{"formula": "AlGa", "sg": "R-3m", "case": "under -1.5% of biaxial strain in the (0001) plane ({111} on the underlying cubic axes)", "xc": "HISS", "remark": "doubtful", "electronic density of states near the Fermi level (within about 0.4 eV) [states/eV per atom]": 0.318}